DFT results

Calculations on Ni2PtTaSi4 in Pm with DFT (PBEsol) yield a volume of 13.9 Å³/atom.
Calculations on SiGe in Ama2 (+1.6% uniaxial strain along [100]) with Tersoff (force field) yield a lowest optical phonon at the zone centre (negative if imaginary) of 123.7 cm⁻¹.
Calculations on Zn2SrSi2 in Imm2 with PBEsol+D3 yield a calculated band gap of 0.00 eV.
With DFT (PBEsol), we obtain for NbSi2C3 in P3m1 (remark: doubtful: the average over energy may be far from the value at the Fermi level itself, and can even change the other way) a density of states within about 0.4 eV of the Fermi level of 0.305 states/eV per atom.
With DFT (PBE), we obtain for HfGeTi2O8 in P422 (at 10 GPa) a volume of 9.7 Å³/atom.
With DFT-LDA, we obtain for GaInSb2 in P3m1 (remark: without LO-TO splitting) a highest zone-center phonon frequency of 211 cm-1.
With r2SCAN meta-GGA, we obtain for Sr3Ir2O7 in Ccce (-2% uniaxial strain along [100]) a volume of 13.1 Å³/atom.
With GFN1-xTB (tight binding), we obtain for CuCl2 in P4/mmm a density of states within about 0.2 eV of the Fermi level of 0.482 states/eV per atom and a mean Fermi velocity of 3.665 10⁵ m/s.
Calculations on CuAu2Co in C2/m (+2% biaxial strain in the (100) plane) with DFT (PBEsol) yield a volume of 14.6 Å³/atom.
With DFT (PBE), we obtain for NiPtGeSi in Pm (+2% biaxial strain in the (100) plane) a volume of 15.0 Å³/atom.
Calculations on Pd2Pt2GeSi3 in Pm with MACE-MPA-0 (machine-learned potential) yield a bulk modulus of 156 GPa.
Calculations on Al5PAs4 in I-4m2 with DFT (PBEsol) (remark: doubtful: it includes the strain energy of another functional's geometry) yield a formation energy of -0.47 eV/atom.
Calculations on CrMoO4 in Cmm2 (+1% uniaxial strain along [100]) with MACE-MPA-0 (machine-learned potential) (remark: doubtful: it relaxed to a cell whose proportions differ from the given one's by over 8%) yield a volume of 11.2 Å³/atom.
With SevenNet-l3i5 (machine-learned potential), we obtain for SnSi2Ge3 in I-4m2 a shear modulus (Hill average) of 28.08 GPa, a Young's modulus (Hill average) of 73.98 GPa, an elastic constant C11 of 110.5 GPa, an elastic constant C12 of 44.55 GPa, an elastic constant C13 of 50.47 GPa and an elastic constant C33 of 95.45 GPa.
With DFT (PBEsol), we obtain for Zn2CdMgO4 in Pm a mean electron effective mass of 0.16 m_e.
With MACE-MPA-0 (machine-learned potential), we obtain for Ga2Tl2SSe3 in P3m1 (remark: doubtful: it includes the strain energy of another functional's geometry) a formation energy of -0.34 eV/atom.
Calculations on LaGe2TaO8 in I-4m2 with SevenNet-l3i5 (machine-learned potential) yield a shear modulus (Hill average) of 58.38 GPa, a Young's modulus (Hill average) of 156.4 GPa, an elastic constant C11 of 274.8 GPa, an elastic constant C12 of 60.56 GPa, an elastic constant C13 of 112.9 GPa and an elastic constant C33 of 372.8 GPa.
Calculations on MnTe in Cmcm (+1.2% uniaxial strain along [010]) with DFT (PBEsol) yield a lattice constant a of 3.872 Å, a lattice constant b of 7.480 Å, a lattice constant c of 5.722 Å, a density of 7.317 g/cm³, a mean distance to the nearest neighbour of 2.728 Å and a shortest distance from Te to its first shell of neighbours of 2.728 Å. Experiment gives unstrained MnTe (hexagonal, P63/mmc) a density of 6 g/cm³ (298 K).
With DFT (PBE), we obtain for Ta3Hf2V3C8 in Pm a shortest distance from C to its first shell of neighbours of 2.046 Å and a longest distance from C to its first shell of neighbours of 2.329 Å.
With DFT (PBE), we obtain for SnMgN2 in P3m1 (-1% biaxial strain in the (0001) plane) a lowest optical phonon at the zone centre (negative if imaginary) of 123.8 cm⁻¹.
Calculations on NaHg3 in Pm-3m with AM05 (remark: doubtful: the pseudopotential, basis or grid may have caused an error) yield a volume of 20.1 Å³/atom.
Calculations on Cs2Tl2Br3Cl3 in Fmm2 (-1.6% uniaxial strain along [010]) with r2SCAN meta-GGA yield a lattice constant a of 11.22 Å, a lattice constant b of 11.48 Å, a lattice constant c of 11.48 Å, a density of 4.583 g/cm³, a mean distance to the nearest neighbour of 2.961 Å and a shortest distance from Cl to its first shell of neighbours of 2.631 Å.
Calculations on CaMnSSe in Cm (-0.8% uniaxial strain along [100]) with AM05 yield a largest spin moment on one atom of 4.244 μB.
With rigid-ion Morse (force field), we obtain for Sr3Ti2SnO9 in P4/mmm (-1.2% uniaxial strain along [100]) a volume of 12.5 Å³/atom.